Computed values

At the r²SCAN+rVV10 level, a surface Al atom (bonded to 6 Ru and 3 Al, and to 2 O and Ru of the adsorbate; 0.1 Å below the adsorbate-free surface's top heavy atom; one of 2 alike) beside intact adsorbed RuO4 on bare RuAl(110) surface (coverage 1.00 per nm²) (remark: partly dissociated, with a bond stretched by over 18%; at best metastable, as a reacted form is lower) shows a d_min(Al–Ru) of 2.42 Å, an Al-Ru bond length (max) of 2.78 Å, a minimum Al–Al bond length of 2.80 Å, a length of the longest aluminum–aluminum bond of 2.93 Å, a distance from Al to the nearest O atom of the adsorbate of 2.01 Å and a d_max(Al–O) to the adsorbate of 2.02 Å.